Calculated properties

rhombohedral SrMgS2 (space group R-3m) | r²SCAN | volume: 22 A^3/atom
SiC: 4H-SiC with 4 C and 1 H added, structure 4216fd | r²SCAN | total energy change from the initial state: -0.29 eV